Computed values

- Ba6AgGa2 [Immm, no. 71]: DFT-r2SCAN DOS at the Fermi level 0.81 per eV per atom
- LaMg9Ag3 [C2/m, no. 12]: DFT-r2SCAN DOS at the Fermi level 0.47 per eV per atom
- MgNiSi [Pnma, no. 62]: DFT-r2SCAN DOS at the Fermi level 0.36 per eV per atom
- Fe3V(PO4)6 [R3, no. 146]: r²SCAN+U DOS at the Fermi level 0.27 per eV per atom